InGaZnO4 with an amorphous structure, In atom (bonded to 6 O at 2.07 to 2.32 Å), quenched structure 4, no defects
functional: LAK on r2SCAN geometries
remark: such values missed their lab check, which had only other elements; a learned potential made the glass
quadrupole coupling C_Q of ¹¹⁵In: -201 MHz